Formula; Case; Functional; Remark; Result
reaction Ru(acac)2(CO)2* → Ru(CH3C(O)CHC(CH2)O)(acac)(CO)2* + H* on Ru(0001) precovered with 13.2 Al per nm²; 1.59 nm² cell, acac: acetylacetonate; rev-vdW-DF2; "this method missed its lab check on clean surfaces' barriers; the surface itself rearranges; the search may have missed a lower arrangement of the layer"; ETS − E(gas-phase reactant) -1.98 eV
an isolated pair of neutral Rb and W atoms; lowest electronic state found, spin-unrestricted; scalar-relativistic r²SCAN; -; "Nα − Nβ at R = 2.4 Å 5; Nα − Nβ at R = 2.6 Å 5; Nα − Nβ at R = 2.8 Å 5"
methylated silica glass (SiCOH) with three Si atoms for every two methyl groups (simulation cell Si27C18O45H54); reaction Si-O + HF → Si-F + H-O of one molecule with one Si-O bond, at one 1.63 Å bond picked as typical, with the attacked Si bonded to 3 O and 1 C, and the leaving O to 2 Si at an angle of 145° to the bond, before the molecule comes; r²SCAN+rVV10; the glass is a bond-switching model; "atoms-in-molecules (AIM) charge on the Si undergoing attack 3.15 e; net Bader charge on the departing O -1.64 e"
GaN(0001), with NH2 on three in four of the top Ga atoms and NH3 on the rest; 1.05 nm² cell; r²SCAN+rVV10; the polar slab has an unscreened field; "E_HOMO of the slab's top half (vs. vacuum level) -5.29 eV; CBM of the slab's upper half vs. vacuum -1.78 eV"
the reaction NH* → H* + N* on Rh(111) precovered with 4.0 C per nm²; 1.01 nm² cell; optB88-vdW//rev-vdW-DF2; "not checked against measurements; the layer rearranges into a higher form than its reference, and a lower one may exist"; reaction energy with each species adsorbed separately 0.40 eV
electron-attachment-induced cleavage of vapor-phase WO(OH) into neutral W(OH) and the atomic oxygen anion; -; ωB97M-V//ωB97X-D3(BJ); "not checked against measurements; a ground state's spin is unsure"; reaction threshold energy from thermochemistry at 0 K 5.96 eV
amorphous HfO2 with 6.7 OH per nm²; "reaction HfCl4 → HfCl3* + Cl* at a full inhibitor layer of 2,2,6,6-tetramethyl-3,5-heptanedione (enol) (bound by Hthd + OH* → C11H19O2* + H2O; 1.7 per nm²), less one molecule per cell,, 1.19 nm² cell"; optB88-vdW//r²SCAN+rVV10; "not checked against measurements; one patch of a glass that a learned potential made"; "ΔE‡ relative to the separated reactants -2.22 eV; activation energy Ea referenced to the adsorbed state 0.27 eV; transition-state energy difference between the inhibited and uninhibited surfaces (inhibited − uninhibited, each at its best site) -0.22 eV; energy change of reaction from isolated reactants to adsorbed products -2.75 eV"
hydroxylated bixbyite Y2O3(111) surface with 3.1 bridging OH groups per nm²; "surface Y atom (bonded to 6 O, and to Cl of the adsorbate; 1.2 Å below the adsorbate-free surface's top heavy atom) beside the adsorbed product of the step O-H* + HfCl4 → O-HfCl3* + HCl, adsorbate coverage of 0.52 per nm²"; r²SCAN ΔSCF on r²SCAN+rVV10 geometries; "its lab check passed, but had no case like this; the product may have lower forms; less sure for a transition metal in a compound"; "ΔBE(Y 3d5/2) vs. the substrate peak 0.75 eV; initial-state component of the Y 3d5/2 binding energy shift with respect to the substrate line 0.76 eV; core-hole screening contribution to the Y 3d5/2 BE shift relative to the substrate signal -0.01 eV"
a-Si3N4 with 4.3 NH2/nm² and 4.3 NH/nm²; "reaction C11H19O2* + H* → Hthd at a full inhibitor layer of 2,2,6,6-tetramethyl-3,5-heptanedione (enol) (bound by Hthd + NH2* → C11H19O2* + NH3; 1.7 per nm²), surface cell area 1.16 nm²"; transition-state theory on r²SCAN+rVV10; "this method missed its lab check on layers' densities and losses; its edge-sharing tetrahedra may be unusually reactive; no saddle was found; one patch of a glass that a learned potential made; the slab has a lower form"; "log10 of net reaction events per site per second at 150 °C, disregarding competing reactions -26.9; log10 of net reaction events per site per second at 250 °C, disregarding competing reactions -18.2; log10 of net reaction events per site per second at 350 °C, disregarding competing reactions -12.3; log10 of net reaction events per site per second at 450 °C, disregarding competing reactions -8.0"
amorphous Al2O3 on amorphous Si3N4; "O atom (bonded to 1 Si at 1.77 Å and 3 Al at 1.94 to 2.21 Å; 1.6 Å into the amorphous Al2O3 from the interface) in a stack"; HSE06 ΔSCF; "atoms' shifts narrowly missed their lab check; one small model of the interface"; O 1s core-electron binding energy shift (ΔCEBE), with the a-Al2O3 interior average set to zero 0.73 eV
H:Si0.5Ge0.5(100)-2×1 with both atoms of every dimer singly H-terminated; "band of the torsion of CH3 bonded to N (mixed with the skeletal bend at Hf bonded to three N and Si; motion of the slab's own bonds; 4 modes per cell) at the reacting site after the step Si-H* + Hf(NMe2)4 → Si-Hf(NMe2)3* + HNMe2, 1.2 nm² surface cell"; rev-vdW-DF2; "not checked against measurements; one random arrangement of the alloy; the product may have lower forms"; surface-normal component of the infrared intensity per cell 11 km/mol
gas-phase dissociation MoO2MeCl → MoO2Cl + CH3; -; r²SCAN-D4//ωB97X-D3(BJ); not checked against measurements; bond dissociation energy at 0 K 2.90 eV